At the PBEsol on r2SCAN geometries level, an Cu atom dissolved interstitially in amorphous MgAl2O4 (most stable site in each amorphous cell, cell-averaged) (remark: not checked against measurements; a learned potential made the glass) shows an ε(2+/+) − Ev of 0.30 eV and an ε(+/−) − Ev of 3.06 eV.

According to DFT (r2SCAN), O vacancy with added F near the amorphous HfO2/amorphous InGaZnO4 interface (a-HfO2 side of interface 1, d = 0.0 Å) (remark: one site in one model; includes a wider rearrangement of the stack; not checked against measurements) has a fluorine binding energy (positive when bound, relative to the free atom) for a charge-conserving reaction at q = +1 of 7.10 eV.

According to DFT (r2SCAN), (111) cleavage through a layer of substitutional P on Si sites in silicon [Fd-3m, cubic] (1.95 P atoms/nm² (1 per 4 primitive in-plane cells), charge-neutral supercell, cleavage plane between atomic layers 2.36 Å apart, P in the crystal prior to cleavage) (remark: on a k-mesh that may miss the band edges) has a calculated band gap including any defect levels of 0.00 eV.

At the optB88-vdW//rev-vdW-DF2 level, the bond scission of adsorbed HCO that gives CH* and O* on nickel (111) (remark: the same calculation in rev-vdW-DF2 missed its lab check) shows an ETS − EIS, with the adsorbed reactant as initial state of 0.98 eV.